Computed values

Crystal; Space group; Case; Theory; Result
Zn2SnSiAs4; I-42m; -; r2SCAN; formation energy -0.3 eV/atom
Ga1 Ge3 Si32; Fmm2; -; LDA; calculated gap between filled and empty levels 0.000 eV
Co2AlSi; Fm-3m; neutral Co-on-Al antisite, 32-atom cell, from the pure elements; r2SCAN; formation energy 1.1 eV
Sc3 Zr1(0001); P6₃/mmc; 7.6-Å-thick slab; r2SCAN; density of states within about 0.2 eV of the Fermi level 1.732 states/eV per atom